- Ag4Ge2S4TeSe (Cm): CAM-B3LYP computed min. direct gap 4.100 eV